- SbGaSe2Te (R3m, rhombohedral), 2D sheet, 2-layer: PBE+D4 cleaving energy 0.52 J/m2
- diarsenic tritelluride (C2/m, monoclinic), 2D sheet, 3-layer: DFT (LDA) cleaving energy 0.43 J/m2
- Sn3GeSe4 (Cm, monoclinic), 2D sheet, 1-layer slab: rev-vdW-DF2 cleaving energy 0.51 J/m2
- InGaSe2 (R3m), sheet, 1 layer: r²SCAN+SOC (remark: doubtful: it includes the strain energy of another functional's geometry) cleaving energy 0.03 J/m2
- Mo4Se5S3 (Cm, monoclinic), 2D sheet, 1-layer slab: PBE+D3(BJ) cleaving energy 0.53 J/m2
- alpha-anhydrous magnesium chloride, 2D sheet, 1-layer slab: PBE+D3(BJ) cleaving energy 0.19 J/m2
- Sb2OTe2 (C2/m), sheet, 1 layer: PBE+D3(BJ) cleaving energy 0.56 J/m2
- Sn2S3Se (Pm, monoclinic), 2D sheet, 1-layer slab: PET-OMAD-S+D3(BJ) (machine-learned potential) cleaving energy 0.51 J/m2
- 1T-HfS2 (P-3m1), sheet, 4 layers: r²SCAN+rVV10 cleaving energy 0.31 J/m2
- Nb2S3Te (Pmn2_1, orthorhombic), 2D sheet, 2-layer: PBE+D3(BJ) cleaving energy 0.58 J/m2
- HfSSe (P2_1/m, monoclinic), 2D sheet, 2-layer: LDA (VWN) (remark: doubtful: it includes the strain energy of another functional's geometry) cleaving energy 0.21 J/m2
- InGaS2 (P6_3mc, hexagonal), 2D sheet, 3-layer: PET-MAD-S 1.6+D3(BJ) (machine-learned potential) cleaving energy 0.32 J/m2